Crystal, Case, Theory, Height of Hf above the clean surface's top atoms [Å], Displacement of Hf from the lattice site [Å], Distance from Hf to the nearest Si [Å], Distance from Hf to the nearest Sc [Å], Bader charge of Hf [e], Largest displacement of a host atom [Å]
hafnium incorporated at one Sc lattice site 2.6 Å beneath the ScSi(010) surface (Sc-terminated), axes c < a < b, rev-vdW-DF2, -2.61, 0.02, 2.74, 3.18, 1.12, 0.03